{"formula": "elementary Ge diffusion step along Si(+1)–O–Si(+4) at crossing 28 (150° Si–O–Si angle) of the model A Si(110)–SiO₂ boundary", "xc": "PET-MAD (a learned potential)", "formation energy relative to the atom in crystalline Si [eV]": 2.24, "energy change in the hop [eV]": 1.08}
{"formula": "Σ13(510) grain boundary in Cu, second form, with S for its roomy atom", "xc": "PET-MAD (a learned potential)", "segregation energy per defect [eV]": -0.857, "boundary energy [J/m²]": 0.616, "excess volume [Å]": 0.720}